Task: estimate the HSE06 result for C interstitial near the amorphous HfO2/amorphous InGaZn4O7 interface (1.7 Å inward from interface 2 in amorphous InGaZn4O7, bonded to 3 O at q = +4 and to 2 O + 1 Zn at q = +2) (remark: one site in one model; one charge is only metastable; not converged with the cell's size; this method missed its lab check; includes rebonding).
Answer: mass-weighted displacement ΔQ between the charge states (+4/+2) 19.8 amu^½ Å

Task: estimate the r²SCAN on HSE06 geometries result for C_i in monoclinic Ga2O3 (charge +1, spin 1/2, about C1 symmetry, nucleus: Ga with 6 O at 1.93 to 2.08 Å, 3.2 Å from the atom with the most spin) (remark: this charge is never the stable one; the isotropic part lacks core polarization; in a test radical the isotropic part was over 25% off the all-electron value).
Answer: isotropic ⁶⁹Ga hyperfine coupling a 172 MHz and axial ⁶⁹Ga hyperfine coupling b (A∥ = a + 2b) 4.88 MHz

Q: What does LC-ωPBE-D3(BJ)/SMD//B3LYP-D4 with no outer waters give for the aqueous conversion of [Fe(C6H6O7)(H2O)3] (octahedral, quintet, ligand bound by 1 alcohol OH and 2 carboxyl O, protonated at carboxyl O and coordinated alcohol O) to [Fe(C6H6O7)(H2O)2] (trigonal bipyramidal, quintet, ligand bound by 1 alcohol OH and 2 carboxyl O, protonated at carboxyl O and coordinated alcohol O) (balanced by liquid water; ligand, in any protonation state: citrate) (remark: not checked against measurements)?
A: The standard Gibbs energy change at 25 °C is 12.0 kJ/mol.

Q: What does r2SCAN give for an O atom (bonded to 1 In and 2 Ga; 2.78 Å from the defect) at an O vacancy (charge 0; the missing O was bonded to 1 In and 2 Ga; nearest metals Ga at 1.4 Å, In at 1.7 Å, Ga at 2.6 Å, Ga at 3.5 Å and Ga at 3.5 Å) in non-crystalline In-Ga oxide of metal composition In:Ga = 1:5 (remark: such values missed their lab check; a learned potential made the glass; includes a lasting rearrangement of the glass)?
A: The quadrupole coupling C_Q of ¹⁷O is 5.68 MHz and the field-gradient asymmetry η is 0.35.

Task: estimate the r²SCAN with HSE06 band edges result for C_Zn in sphalerite (ZnS) (remark: a charge may not be stable).
Answer: lowest stable charge -2 e

Q: What does HSE06 on r²SCAN geometries give for a Zn atom (bonded to 4 O; 3.49 Å from the defect) at an O vacancy holding one H (charge -1; as H on metal; the missing O was bonded to 1 In, 1 Ga and 2 Zn; nearest metals Ga at 1.8 Å, Zn at 1.8 Å, In at 2.4 Å, Zn at 2.4 Å and Ga at 2.6 Å) in a-InGaZnO (In:Ga:Zn = 3:2:1) (remark: such values missed their lab check; a learned potential made the glass; it may ionize in a larger cell; metals trap two of the electrons, and in HSE06 such forms are almost never as stable as charge +1; the sign means little, as η is near 1)?
A: The quadrupole coupling C_Q of ⁶⁷Zn is -26.5 MHz.

Task: estimate the r²SCAN-D4/SMD//B3LYP-D4 result for the aqueous cleavage of the Si-Si bond of SiH2(OH)-SiH3 (a cluster model of silicon) by HF2⁻ with NH4⁺ (3 further explicit waters, etchant at 1 mol/L, its parts already together, a second alternative to the lowest path found, associative path) (remark: this method missed its lab check).
Answer: Gibbs energy barrier at 25 °C (largest rise from the reactants or any minimum reached first) 79.5 kJ/mol

Q: What does PBEsol + Landauer transport give for Co at the Σ19 symmetric tilt GB in fcc Cu with boundary plane (331) and tilt axis [1-10] (solute in place of Cu, solute density per area 3.59 nm⁻²) (remark: the same calculation in r2SCAN missed its lab check on pure metals' clean boundaries; the solute hardly binds there; the solute's site lies off the boundary plane; what a magnetic solute adds depends strongly on the functional; may not be converged)?
A: The specific resistance of one spin channel alone (spin up) is 0.521 fΩ m² and the specific resistance of one spin channel alone (spin down) is 1.22 fΩ m².

Q: What does r2SCAN give for an In atom (bonded to 6 O; 3.59 Å from the defect) at an O vacancy (charge 0; the missing O was bonded to 4 Zn; nearest metals Zn at 1.7 Å, Zn at 1.7 Å, Zn at 1.8 Å, Zn at 2.4 Å and Zn at 3.2 Å) in non-crystalline In-Zn oxide of metal composition In:Zn = 1:5 (remark: not checked against measurements; a learned potential made the glass; with the core hole its sign may differ)?
A: The initial-state In 1s binding-energy shift (relative to its element's mean in the defect-free film) is -0.45 eV and the initial-state In 1s binding-energy shift (relative to the same atom without the defect) is 0.09 eV.

Q: What does r2SCAN give for Hf on Zr's site in ZrB2 (P6/mmm) (rich limits set by the pure elements or spontaneous vacancies, ignoring other compounds) (remark: not checked against measurements; may not be converged with the cell's size)?
A: The solution energy (Zr-rich, Hf from bulk Hf) is 0.00 eV and the solution energy (B-rich, Hf from bulk Hf) is -3.20 eV.

Q: What does r2SCAN give for an extra Ge atom in amorphous ZrO2 (Fermi level at mid-gap) (remark: not checked against measurements; a learned potential made the glass)?
A: The most stable charge state is 4 e.

Task: estimate the RPBE//rev-vdW-DF2 result for the reaction AlH3(N(CH3)3)* → AlH2(N(CH3)3)* + H* on Al-terminated RuAl(100) precovered with 2.5 (EtCp) per nm² (1.61 nm² surface supercell) (remark: the layer rearranges into a higher form than its reference, and a lower one may exist; the search may have missed a lower arrangement of the layer; the reactant is unbound in this method, so this means little).
Answer: activation barrier from the adsorbed reactant 1.20 eV

Q: What does LAK on r²SCAN geometries give for a Ga atom (neighbours O at 1.84, 2.01, 2.04 and 2.07 Å; H at 1.68 Å; nearest metal Zn at 2.80 Å; 1.68 Å from the defect) at an O vacancy holding two H (charge +2; as one H on metal and a hydroxyl; the missing O was bonded to 2 In and 1 Ga; nearest metals Ga at 1.8 Å, In at 2.3 Å, In at 2.4 Å, Zn at 3.4 Å and Zn at 3.7 Å) in a-InGaZnO (In:Ga:Zn = 5:1:6) (remark: such values missed their lab check; a learned potential made the glass)?
A: The quadrupole coupling C_Q of ⁷¹Ga is -26.6 MHz and the field-gradient asymmetry η is 0.64.

Task: estimate the r2SCAN result for an O atom (bonded to 1 In and 3 Zn; 3.90 Å from the defect) at interstitial H (charge +1; as a hydroxyl; nearest metals In at 2.5 Å, In at 2.5 Å, In at 2.6 Å, In at 2.7 Å and In at 3.5 Å) in non-crystalline In-Zn oxide of metal composition In:Zn = 1:2 (remark: not checked against measurements; a learned potential made the glass; includes a lasting rearrangement of the glass; without the cell's charged background, about 0.2 eV higher per unit of positive charge; with the core hole its sign may differ).
Answer: initial-state O 1s binding-energy shift (relative to its element's mean in the defect-free film) 0.00 eV and initial-state O 1s binding-energy shift (relative to the same atom without the defect) -0.31 eV

Task: estimate the rev-vdW-DF2 result for a bilayer of GaSe-type In2SSe (S-In-In-Se from the bottom) midway between AbbA BaaB and AbbA CbbC stacking (sites labeled bottom to top, uppercase for anions and lowercase for cations) (remark: not checked against measurements).
Answer: electrostatic potential step (vacuum above minus below) 411.3 mV

Q: What does rev-vdW-DF2//r²SCAN+rVV10 give for the reaction O-H* + (O)2SiH(NMe2)* → (O)3SiH* + HNMe2 (later ligand exchange; following O-H* + SiH(NMe2)3 → O-SiH(NMe2)2* + HNMe2 and then O-H* + O-SiH(NMe2)2* → (O)2SiH(NMe2)* + HNMe2; the grafted Si is bonded to two O of the surface) on hydroxylated α-Al2O3(0001), with 15.3 bridging OH per nm² (1.37 nm² cell) (remark: r2SCAN+rVV10 missed its lab check on barriers; a higher saddle may lie on the way)?
A: The activation barrier is 0.72 eV.